First-principles data

amorphous In-Ga-Zn oxide (In:Ga:Zn = 1:1:4), O atom (bonded to 1 In and 3 Zn; 3.01 Å from the defect) at interstitial H (charge -1; as H on metal; nearest metals Zn at 1.6 Å, Zn at 1.7 Å, In at 2.9 Å, In at 2.9 Å and Zn at 3.0 Å)
functional: r2SCAN
remark: such values missed their lab check; a learned potential made the glass; usually not the lowest form at this charge
quadrupole coupling C_Q of ¹⁷O: -2.05 MHz
field-gradient asymmetry η: 0.83

In-Ga-O in the amorphous phase (In:Ga at. ratio 1:5), O atom (bonded to 1 In and 2 Ga at 1.84 to 2.26 Å), pristine, quenched model 3
functional: LAK on r2SCAN geometries
remark: such values missed their lab check; a learned potential made the glass
quadrupole coupling C_Q of ¹⁷O: 5.74 MHz

Ga-Zn-O in the amorphous phase (Ga:Zn at. ratio 5:1), O atom (bonded to 3 Ga; 2.96 Å from the defect) at an O vacancy holding one H (charge -1; as H on metal; the missing O was bonded to 3 Ga; nearest metals Ga at 1.8 Å, Ga at 1.8 Å, Ga at 1.9 Å, Zn at 3.6 Å and Ga at 3.6 Å)
functional: HSE06 on r2SCAN geometries
remark: such values missed their lab check; a learned potential made the glass; metals trap two of the electrons
quadrupole coupling C_Q of ¹⁷O: 5.57 MHz

In-Ga-O in the amorphous phase (In:Ga at. ratio 1:1), O atom (bonded to 3 Ga; 2.48 Å from the defect) at an O vacancy holding two H (charge +2; as one H on metal and a hydroxyl; the missing O was bonded to 2 In and 2 Ga; nearest metals Ga at 2.0 Å, In at 2.3 Å, Ga at 2.3 Å, In at 3.0 Å and In at 3.3 Å)
functional: LAK on r2SCAN geometries
remark: such values missed their lab check; a learned potential made the glass
quadrupole coupling C_Q of ¹⁷O: 5.46 MHz

amorphous Ga-Zn oxide (Ga:Zn = 1:5), O atom (bonded to 3 Zn; 2.94 Å from the defect) at an O vacancy holding one H (charge -1; as H on metal; the missing O was bonded to 1 Ga and 2 Zn; nearest metals Ga at 1.5 Å, Zn at 1.5 Å, Zn at 1.9 Å, Zn at 3.1 Å and Zn at 3.2 Å)
functional: r2SCAN
remark: such values missed their lab check; a learned potential made the glass; it may ionize in a larger cell; metals trap two of the electrons, and in HSE06 such forms are almost never as stable as charge +1
quadrupole coupling C_Q of ¹⁷O: 2.24 MHz
field-gradient asymmetry η: 0.44

In-Zn-O in the amorphous phase (In:Zn at. ratio 1:5), O atom (bonded to 4 Zn; 3.38 Å from the defect) at an O vacancy (charge 0; the missing O was bonded to 4 Zn; nearest metals Zn at 1.7 Å, Zn at 1.8 Å, Zn at 1.9 Å, Zn at 2.1 Å and Zn at 3.2 Å)
functional: r2SCAN
remark: such values missed their lab check; a learned potential made the glass; it may ionize in a larger cell; the sign means little, as η is near 1
quadrupole coupling C_Q of ¹⁷O: 3.76 MHz
field-gradient asymmetry η: 0.92

a-InGaZnO₄ at a low density of 5.53 g/cm³, O atom (bonded to 1 Ga and 2 Zn; 3.72 Å from the defect) at an O vacancy with one H 3.2 Å away (charge -1; as H on metal; the missing O was bonded to 3 In and 1 Ga; the metals nearest to the vacant site are Zn at 1.4 Å, In at 1.8 Å, In at 2.3 Å, Ga at 3.0 Å and Ga at 3.5 Å)
functional: r2SCAN
remark: such values missed their lab check; a learned potential made the glass; metals trap two of the electrons, and in HSE06 such forms are almost never as stable as charge +1; includes a lasting rearrangement of the glass
quadrupole coupling C_Q of ¹⁷O: 5.34 MHz
field-gradient asymmetry η: 0.31

a-InGaZnO (In:Ga:Zn = 2:3:1), O atom (bonded to 1 In and 2 Ga; 2.90 Å from the defect) at an O vacancy (charge 0; the missing O was bonded to 2 Ga and 1 Zn; nearest metals Ga at 1.5 Å, Zn at 1.8 Å, In at 2.5 Å, Ga at 3.0 Å and Zn at 3.2 Å)
functional: r2SCAN
remark: such values missed their lab check; a learned potential made the glass
quadrupole coupling C_Q of ¹⁷O: 5.79 MHz
field-gradient asymmetry η: 0.37

amorphous In2O3, O atom (bonded to 3 In; 3.17 Å from the defect) at interstitial H (charge +1; as a hydroxyl; nearest metals In at 2.6 Å, In at 2.7 Å, In at 3.1 Å, In at 3.3 Å and In at 3.4 Å)
functional: r2SCAN
remark: such values missed their lab check; a learned potential made the glass; includes a lasting rearrangement of the glass; the sign means little, as η is near 1
quadrupole coupling C_Q of ¹⁷O: 3.82 MHz
field-gradient asymmetry η: 0.96

In-Ga-O in the amorphous phase (In:Ga at. ratio 3:1), O atom (bonded to 3 In and 1 Ga; 3.09 Å from the defect) at an O vacancy holding one H (charge +1; as H on metal; the missing O was bonded to 3 In and 1 Ga; nearest metals In at 2.1 Å, In at 2.1 Å, Ga at 2.4 Å, In at 2.6 Å and In at 3.6 Å)
functional: LAK on r2SCAN geometries
remark: such values missed their lab check; a learned potential made the glass
quadrupole coupling C_Q of ¹⁷O: 2.54 MHz

a-InGaZnO (In:Ga:Zn = 1:2:1), O atom (bonded to 2 In and 1 Zn; 3.02 Å from the defect) at an O vacancy holding one H (charge -1; as H on metal; the missing O was bonded to 1 In and 2 Ga; nearest metals Ga at 1.9 Å, In at 2.0 Å, Ga at 2.5 Å, Zn at 2.7 Å and In at 3.1 Å)
functional: HSE06 on r2SCAN geometries
remark: such values missed their lab check; a learned potential made the glass; metals trap two of the electrons, and in HSE06 such forms are almost never as stable as charge +1; includes a lasting rearrangement of the glass
quadrupole coupling C_Q of ¹⁷O: 6.23 MHz

In-Zn-O in the amorphous phase (In:Zn at. ratio 1:2), O atom (bonded to 2 In and 2 Zn; to 2 In and 3 Zn without the defect; 3.40 Å from the defect) at interstitial H (charge +1; as a hydroxyl; nearest metals Zn at 2.3 Å, Zn at 2.5 Å, Zn at 2.5 Å, In at 2.6 Å and Zn at 2.7 Å)
functional: r2SCAN
remark: such values missed their lab check; a learned potential made the glass; the sign means little, as η is near 1
quadrupole coupling C_Q of ¹⁷O: -2.68 MHz
field-gradient asymmetry η: 0.93

a-InGaZnO (In:Ga:Zn = 3:2:1), O atom (bonded to 2 In, 1 Ga and 1 Zn; to 1 In, 1 Ga and 1 Zn without the defect; 2.73 Å from the defect) at an O vacancy (charge +2; the missing O was bonded to 1 In and 2 Ga; nearest metals Ga at 1.7 Å, In at 2.4 Å, Ga at 2.9 Å, Ga at 3.0 Å and In at 3.4 Å)
functional: r2SCAN
remark: such values missed their lab check; a learned potential made the glass; includes a lasting rearrangement of the glass; the sign means little, as η is near 1
quadrupole coupling C_Q of ¹⁷O: 4.73 MHz
field-gradient asymmetry η: 0.94

amorphous Ga-Zn oxide (Ga:Zn = 2:1), O atom (bonded to 2 Ga and 1 Zn; 3.63 Å from the defect) at interstitial H (charge +1; as a hydroxyl; nearest metals Ga at 2.4 Å, Ga at 2.4 Å, Ga at 2.6 Å, Ga at 2.9 Å and Ga at 2.9 Å)
functional: HSE06 on r2SCAN geometries
remark: such values missed their lab check; a learned potential made the glass; includes a lasting rearrangement of the glass
quadrupole coupling C_Q of ¹⁷O: 6.33 MHz

In-Ga-O in the amorphous phase (In:Ga at. ratio 2:1), O atom (bonded to 2 In and 2 Ga; 3.10 Å from the defect) at an O vacancy (charge +2; the missing O was bonded to 2 In and 1 Ga; nearest metals In at 2.2 Å, In at 2.2 Å, Ga at 2.9 Å, In at 3.1 Å and Ga at 3.2 Å)
functional: HSE06 on r2SCAN geometries
remark: such values missed their lab check; a learned potential made the glass
quadrupole coupling C_Q of ¹⁷O: 4.60 MHz

a-InGaZnO (In:Ga:Zn = 2:1:3), O atom (bonded to 2 In and 2 Zn; 3.00 Å from the defect) at an O vacancy holding one H (charge -1; as H on metal; the missing O was bonded to 1 In, 1 Ga and 1 Zn; nearest metals Zn at 1.7 Å, Ga at 1.7 Å, In at 2.3 Å, In at 2.8 Å and Zn at 3.2 Å)
functional: HSE06 on r2SCAN geometries
remark: such values missed their lab check; a learned potential made the glass; it may ionize in a larger cell; metals trap two of the electrons, and in HSE06 such forms are almost never as stable as charge +1
quadrupole coupling C_Q of ¹⁷O: -3.30 MHz

amorphous In-Zn oxide (In:Zn = 2:1), O atom (bonded to 4 In; 3.88 Å from the defect) at interstitial H (charge -1; as a hydroxyl; nearest metals In at 2.4 Å, In at 2.6 Å, Zn at 2.7 Å, Zn at 2.7 Å and In at 2.8 Å)
functional: HSE06 on r2SCAN geometries
remark: such values missed their lab check; a learned potential made the glass; it may ionize in a larger cell; metals trap two of the electrons, and in HSE06 such forms are almost never as stable as charge +1
quadrupole coupling C_Q of ¹⁷O: 1.85 MHz

amorphous-phase Ga₂O₃, O atom (of a hydroxyl; neighbours Ga at 1.91 Å (which has 5 O), Ga at 1.98 Å (6 O); H at 0.968 Å; 0.97 Å from the defect) at interstitial H (charge -1; as a hydroxyl; nearest metals Ga at 2.4 Å, Ga at 2.6 Å, Ga at 2.8 Å, Ga at 2.8 Å and Ga at 2.9 Å)
functional: r2SCAN
remark: such values missed their lab check; a learned potential made the glass; metals trap two of the electrons
quadrupole coupling C_Q of ¹⁷O: -7.14 MHz
field-gradient asymmetry η: 0.56

In-Ga-O in the amorphous phase (In:Ga at. ratio 1:2), O atom (bonded to 2 In and 1 Ga; to 3 In and 1 Ga without the defect; 2.79 Å from the defect) at an O vacancy (charge +2; the missing O was bonded to 2 In and 1 Ga; nearest metals In at 2.1 Å, Ga at 2.2 Å, In at 2.5 Å, In at 2.9 Å and In at 3.1 Å)
functional: r2SCAN
remark: such values missed their lab check; a learned potential made the glass; includes a lasting rearrangement of the glass
quadrupole coupling C_Q of ¹⁷O: 3.86 MHz
field-gradient asymmetry η: 0.07

a-InGaZnO (In:Ga:Zn = 3:1:2), O atom (bonded to 2 In and 2 Ga; 3.86 Å from the defect) at an O vacancy (charge +2; the missing O was bonded to 4 In; nearest metals In at 2.3 Å, In at 2.4 Å, In at 2.5 Å, In at 2.6 Å and Ga at 3.5 Å)
functional: HSE06 on r2SCAN geometries
remark: such values missed their lab check; a learned potential made the glass
quadrupole coupling C_Q of ¹⁷O: 4.00 MHz

amorphous In-Zn oxide (In:Zn = 1:3), O atom (bonded to 3 In and 1 Zn; 3.70 Å from the defect) at an O vacancy (charge 0; the missing O was bonded to 2 In and 2 Zn; nearest metals In at 1.5 Å, In at 2.0 Å, Zn at 2.5 Å, Zn at 2.9 Å and Zn at 3.0 Å)
functional: LAK on r2SCAN geometries
remark: such values missed their lab check; a learned potential made the glass; includes a lasting rearrangement of the glass
quadrupole coupling C_Q of ¹⁷O: 3.94 MHz

a-InGaZnO (In:Ga:Zn = 1:4:1), O atom (bonded to 2 Ga and 1 Zn; 3.11 Å from the defect) at an O vacancy (charge 0; the missing O was bonded to 3 Ga and 1 Zn; nearest metals Ga at 1.4 Å, Ga at 1.8 Å, Ga at 2.4 Å, Zn at 2.5 Å and Ga at 3.7 Å)
functional: r2SCAN
remark: such values missed their lab check; a learned potential made the glass
quadrupole coupling C_Q of ¹⁷O: 4.23 MHz
field-gradient asymmetry η: 0.61

amorphous Ga-Zn oxide (Ga:Zn = 1:2), O atom (bonded to 1 Ga and 3 Zn; 2.73 Å from the defect) at interstitial H (charge +1; as a hydroxyl; nearest metals Zn at 2.3 Å, Zn at 2.4 Å, Ga at 2.5 Å, Zn at 2.8 Å and Zn at 3.0 Å)
functional: r2SCAN
remark: such values missed their lab check; a learned potential made the glass
quadrupole coupling C_Q of ¹⁷O: -3.13 MHz
field-gradient asymmetry η: 0.65

Ga-Zn-O in the amorphous phase (Ga:Zn at. ratio 1:1), O atom (bonded to 2 Ga and 1 Zn; 3.41 Å from the defect) at an O vacancy (charge 0; the missing O was bonded to 2 Ga and 1 Zn; nearest metals Ga at 1.6 Å, Zn at 1.7 Å, Ga at 2.8 Å, Zn at 3.0 Å and Ga at 3.2 Å)
functional: HSE06 on r2SCAN geometries
remark: such values missed their lab check; a learned potential made the glass
quadrupole coupling C_Q of ¹⁷O: 4.44 MHz